First-principles data

* AlRhCo2 in Pmmm: MACE-MPA-0 (machine-learned potential) (remark: without LO-TO splitting) highest phonon wavenumber at q = 0 (without LO–TO splitting) 291 cm^-1
* Hf2ZrCN2 in Imm2, No. 44: PET-OMAD-S (machine-learned potential) (remark: without LO-TO splitting) highest phonon wavenumber at q = 0 (without LO–TO splitting) 622 cm^-1
* MgZnO2 in P-3m1, +1.2% uniaxial strain along [11-20]: r2SCAN meta-GGA (remark: without LO-TO splitting) highest phonon wavenumber at q = 0 (without LO–TO splitting) 662 cm^-1
* Na2CsS3 in Amm2, No. 38: PET-MAD-S 1.6 (machine-learned potential) (remark: without LO-TO splitting) highest phonon wavenumber at q = 0 (without LO–TO splitting) 487 cm^-1
* In2Ga3AlP6 in Cm, No. 8: GFN1-xTB (tight binding) (remark: without LO-TO splitting) highest phonon wavenumber at q = 0 (without LO–TO splitting) 395 cm^-1
* LaAl2Pb2 in P-3m1: SevenNet-l3i5 (machine-learned potential) (remark: without LO-TO splitting) highest phonon wavenumber at q = 0 (without LO–TO splitting) 264 cm^-1
* In2GaAs2Sb in Imm2, No. 44: DFT (PBEsol) (remark: without LO-TO splitting) highest phonon wavenumber at q = 0 (without LO–TO splitting) 245 cm^-1
* Au2PdNiSi4 in Pm, No. 6: MACE-MPA-0 (machine-learned potential) (remark: without LO-TO splitting) highest phonon wavenumber at q = 0 (without LO–TO splitting) 315 cm^-1